| compound | space group | case | method | result |
|---|---|---|---|---|
| Al2PAs | P3m1 | +1.2% biaxial strain in the (0001) plane | PBEsol | lowest optical phonon at the zone centre (negative if imaginary) 83.56 cm⁻¹; mean lattice thermal conductivity at 300 K 44.67 W/(m K); lattice thermal conductivity across the c axis at 300 K 50.18 W/(m K); lattice thermal conductivity along the c axis at 300 K 33.65 W/(m K); mean lattice thermal conductivity at 300 K with a single isotope of each element 44.67 W/(m K) |
| HfZrPd4 | Cmmm | - | TM | volume 16.7 Å³ per atom |
| Bi3SbTe4I4 | P3m1 | - | rVV10 | volume 38.6 Å³ per atom |
| Ge2Si | P3m1 | under biaxial strain of -0.75% in the (0001) plane | Tersoff (force field) | energy relative to the unstrained cell 1.517 meV/atom; mean in-plane stress, positive in tension -1.506 GPa |
| GePb8C | R3m | - | PBEsol | lowest optical phonon at the zone centre (negative if imaginary) 11.38 cm⁻¹ |
| PbSi6C | P-42m | - | r2SCAN | formation energy 0.40 eV per atom |
| WTaHf2C4 | I4/mmm | - | rMS-RPBEl | density of states within about 0.2 eV of the Fermi level 0.273 states/eV per atom |
| B5N2PAs2 | Cm | - | r2SCAN | mean electron effective mass 0.47 electron masses |